Simulation summary

Task: estimate the r2SCAN+rVV10 result for Be5P4F10 (P-4m2, No. 115).
Answer: rigidity modulus 21 GPa and Young's modulus of elasticity 57 GPa

Task: estimate the PBE0 result for CaTa2O6 (P-31m, No. 162).
Answer: theoretical minimum direct band gap 6.70 eV, theoretical E_g^SOC 6.67 eV, theoretical density 6.86 g cm⁻³ and formation energy with respect to competing phases 31 meV atom⁻¹
Experimentally, CaTa2O6 (phase not stated) has a band gap of 4.0 eV.

Task: estimate the r²SCAN result for the (001) surface of CdAlGe3Si3AsS (Cm, No. 8) (remark: may be polar).
Answer: surface energy γ 1.1 J/m2

Task: estimate the Boltzmann equation in the hybrid HSE06 result for rutile SnO2 (P42/mnm) (temperature: 300).
Answer: direction-averaged lattice thermal conductivity κ_lat at room temperature from the HSE06 phonon BTE 46.91 W/(m K), κ_L along the lowest-κ direction at room temperature (HSE06, BTE) 39.72 W/(m K), max/min LTC anisotropy at room temperature (DFT-HSE06 + BTE) 1.54, phonon ⟨Γ/ω⟩ at room temperature (HSE06, BTE) 0.69 % and coherence fraction κ_C/κ_L at room temperature (HSE06, BTE) 0.36 %
Experiment gives SnO2 (P42/mnm) a thermal conductivity of 30.3 W/(m K) (ceramic, 311 K, 98% SnO2, bulk density 6.62 g/cm3).

Q: What does HSE06 give for NaNO (C2/m, No. 12)?
A: The theoretical minimum direct band gap is 3.76 eV.

Task: estimate the r²SCAN result for Y2S3 (C2/m, No. 12) (temperature: 300).
Answer: r2SCAN Boltzmann-transport lattice thermal conductivity κ_l along the best-conducting direction at room temperature 6.88 W/(m K), isotopically pure average lattice thermal conductivity at room temperature (r2SCAN, BTE) 4.25 W/(m K), Γ_4ph/Γ_total of heat-carrying phonons at room temperature (r2SCAN, BTE) 6.6 %, phonon mean free path at 50% cumulative lattice thermal conductivity at room temperature (BTE, r2SCAN) 46.4 nm, r2SCAN phonon thermal conductivity in the a direction at room temperature from Boltzmann transport theory 2.96 W/(m K) and κ_lat,b (300 K, BTE, r2SCAN) 6.88 W/(m K)

Task: estimate the ensemble Monte Carlo (on r2SCAN's valleys corrected by HSE06) result for PbSn3O8 (P2/m, No. 10) (bands: hse06, direction: fastest, kelvin: 300, field: 300, length: 50).
Answer: electron v_d,max 2.82 10⁷ cm/s, electric field to reach 90% of the maximum electron drift velocity 180 kV/cm, electron drift velocity v_d at E = 300 kV/cm 2.76 10⁷ cm/s, mean electron energy ⟨E⟩ (F = 300 kV/cm) 0.767 eV, average electron transit velocity for the first 50 nm traveled in a 300 kV/cm field 3.12 10⁷ cm/s and longitudinal electron mobility (∥ E, Monte Carlo) 440 cm² V⁻¹ s⁻¹

Task: estimate the HSE06 result for NaAg3In4S8 (R-3m, No. 166).
Answer: theoretical energy band gap 0.9 eV